Computed values

[r2SCAN] Y2CuAuAl6 (P4mm, No. 99): elastic shear modulus = 47.4 GPa, Young's modulus = 122 GPa, Poisson's ratio (μ) = 0.29, crystal density = 5.31 g cm⁻³, incompressibility K = 95.9 GPa, universal anisotropy index A^U = 0.80
[r2SCAN] Hf4AlSnN2 (P-6m2): enthalpy of formation = -1.1 eV atom⁻¹
[r2SCAN+rVV10] ZrBr2Cl2 (P2/c, No. 13): DOS effective mass md* of the conduction band = 6.6 m₀, effective density of states for electrons at T = 300 K = 4.3e+20 per cm³, energy separation between the two lowest conduction bands = 0.00 eV, effective hole mass = 1.5 m₀, mh* (DOS) = 2.6 m₀, NV (300 K) = 1e+20 per cm³
[r2SCAN+rVV10] Pt2SbTe2 (P63/mmc): EFG tensor eigenvalue Vzz for Sb = 11.5 ×10²¹ V/m², EFG asymmetry (Sb) = 0.00, unsigned quadrupole coupling constant (QCC) of Sb = 151 MHz, highest-frequency Sb NQR line = 45.4 MHz, EFG tensor eigenvalue Vzz for Te = -4.54 ×10²¹ V/m², EFG asymmetry (Te) = 0.00
[r2SCAN] SrV2O6 (strontium metavanadate) (C2/c, No. 15): effective hole mass along a direction tilted 19° from the c axis = 7.6 m₀, m*h,b = 14 m₀, hole eff. mass (19° from bc-plane normal) = 15 m₀
[r2SCAN] BaGaAl (C2, No. 5): optical absorption per unit volume of a small spherical particle in water between 400 and 700 nm = 13 μm²/μm³, optical absorption per unit volume of a small spherical particle in water between 700 and 1350 nm = 5.8 μm²/μm³
[r2SCAN] Sc2MgRu (P4/mmm, No. 123): cell volume per atom = 20 Å³/atom
[r2SCAN+rVV10] Bi3SnSe6 (P21/m): cell volume per atom = 29 Å³/atom
[r2SCAN+rVV10] BaYAgSe2S (Cmcm, No. 63): DOS effective mass md* of the conduction band = 0.66 m₀, effective density of states for electrons at T = 300 K = 1.3e+19 per cm³, energy separation between the two lowest conduction bands = 0.36 eV, effective hole mass = 0.68 m₀, mh* (DOS) = 0.72 m₀, NV (300 K) = 1.5e+19 per cm³
[r2SCAN+rVV10] CaCuMnTe3 (P21/m, No. 11): C46 = -3.4 GPa
[r2SCAN] La3InSn4 (Fmm2, No. 42): C11 = 109 GPa, C12 = 36.5 GPa, C13 = 24.4 GPa, C22 = 108 GPa, C23 = 25.8 GPa, C33 = 116 GPa
[r2SCAN] Cs3RuOF5 (I4mm, No. 107): DOS effective mass md* of the conduction band = 9.0 m₀, effective density of states for electrons at T = 300 K = 6.8e+20 per cm³, energy separation to the next conduction band of the same spin = 0.00 eV, mh* (DOS) = 25 m₀, NV (300 K) = 3.2e+21 per cm³, energy offset ΔE to the next same-spin valence band = 0.38 eV
[r2SCAN] SrAgIn2 (R3m, No. 160): Sr-4d N(EF) per eV per Sr atom = 0.38, Ag-4d N(EF) per eV per Ag atom = 0.044, In-5s N(EF) per eV per In atom = 0.054, In-5p N(EF) per eV per In atom = 0.39
[r2SCAN] Sr4AlGe3 (Pmm2, No. 25): ρλ along the worst axis = 729 ×10⁻¹⁶ Ω m²
[r2SCAN] Pt2RhGe (Fmmm, No. 69): intraband plasma frequency = 3.05 eV, √⟨v_F²⟩ = 2.46 ×10⁵ m/s, ρ0λ product = 13.9 ×10⁻¹⁶ Ω m², minimum plasma frequency = 2.77 eV, largest principal plasma frequency = 3.28 eV, ρλ product along the best axis = 11.8 ×10⁻¹⁶ Ω m²
[r2SCAN+rVV10] TlNdS2 (R-3m, No. 166): splitting of the top two valence bands = 1.07 eV